First-principles data

| Formula | System | Functional | Remark | Result |
|---|---|---|---|---|
| interstitial O in amorphous InGaZnO4 | at a site where it rests at charge 0 as a peroxide ion, with O bonded to Ga at 1.91 Å, Ga at 2.08 Å, and O bonded to Zn at 2.00 Å, In at 2.17 Å | HISS | a learned potential made the glass; not checked against measurements, and a related check on crystals missed; one site in one model; includes a lasting rearrangement of the glass | charge-state transition level (2-/0) under the CBM 1.47 eV; charge-state transition level (2-/0) referenced to the VBM 1.82 eV |
| O interstitial in amorphous In-Ga-Zn-O (In:Ga:Zn = 2:1:1) | at a site where it rests at charge 0 as a peroxide ion, with O bonded to Ga at 1.87 Å, In at 2.22 Å, and O bonded to Zn at 2.12 Å, In at 2.13 Å, In at 2.50 Å | HSE06 | a learned potential made the glass; not checked against measurements, and a related check on crystals missed; the RPA puts such levels lower in energy; one site in one model; includes a lasting rearrangement of the glass | charge-state transition level (2-/0) under the CBM 1.00 eV |
| O interstitial in amorphous In-Ga-Zn-O (In:Ga:Zn = 5:1:3) | at a site where it rests at charge 0 as a peroxide ion, with O bonded to Zn at 2.02 Å, Zn at 2.03 Å, In at 2.40 Å, and O bonded to In at 2.13 Å, In at 2.14 Å | r2SCAN | a learned potential made the glass; not checked against measurements, and a related check on crystals missed; the RPA puts such levels lower in energy; one site in one model; includes a lasting rearrangement of the glass | charge-state transition level (2-/0) under the CBM 0.57 eV |
| a-In-Ga-O (In:Ga = 3:1) containing an O_i defect | site geometry at q = 0: peroxide, O(1)–Ga 2.04 Å, O(1)–In 2.14 Å, O(2)–In 2.16, 2.32, 2.40 Å | HSE06 (relaxed in HSE06) | a learned potential made the glass; not checked against measurements, and a related check on crystals missed; one site in one model | charge-state transition level (1-/0) under the CBM -0.05 eV; charge-state transition level (2-/1-) under the CBM 1.04 eV; charge-state transition level (2-/0) referenced to the VBM 1.83 eV; charge-state transition level (1-/0) referenced to the VBM 2.37 eV; charge-state transition level (2-/1-) referenced to the VBM 1.29 eV |